| Compound | Symmetry | System | Theory | Result |
|---|---|---|---|---|
| HgSe₃Te₃Zn₅ | P3m1 | P-on-Se substitution (site 2 of 3), 1 in 12 | HSE06 | substitution energy 2.35 eV |
| GeSi₁₁ | P31m | Sb-on-Si substitution (site 5 of 5), 1 in 66 | r2SCAN+SOC | computed widest gap near the Fermi level 0.544 eV; computed gap between filled and empty levels 0.000 eV |